Computed values

CdSb2O6 in P-31m, #162 by r2SCAN+rVV10 => net moment 0.00 μB/atom
Ta7Mo2In in Cmcm by r2SCAN+rVV10 => net moment 0.00 μB/atom
orthorhombic Sr2ScGaO5 by r2SCAN => net moment 0.00 μB/atom
PrIrGe in P4/nmm, #129 by r2SCAN (remark: 4f moments left out) => net moment 0.00 μB/atom
Ag3TaS4 in P-43m by r2SCAN+rVV10 => net moment 0.00 μB/atom
fergusonite SmNbO4 by r2SCAN (remark: 4f moments left out) => net moment 0.00 μB/atom
MoIrPd in P-3m1, #164 by r2SCAN => net moment 0.00 μB/atom
TlCuSb2Se4 in R3m, #160 by r2SCAN => net moment 0.00 μB/atom
Li3TaMoN4 in R3m, #160 by r2SCAN => net moment 0.00 μB/atom
Hf3Cu4Sn4 in C2/m, #12 by r2SCAN => net moment 0.00 μB/atom
KNaMoO4 in Cmcm, #63 by r2SCAN => net moment 0.00 μB/atom
LuSF in I4/m, #87 by r2SCAN => net moment 0.00 μB/atom
Cs2SnCl4 in I4/mmm, #139 by r2SCAN+rVV10 => net moment 0.00 μB/atom
YPt2 in P6_3/mmc, #194 by r2SCAN => net moment 0.00 μB/atom
TbRu2Ge2 in I4/mmm, #139 by r2SCAN (remark: 4f moments left out) => net moment 0.00 μB/atom
Hf5AlSn3 in P6_3/mcm, #193 by r2SCAN => net moment 0.00 μB/atom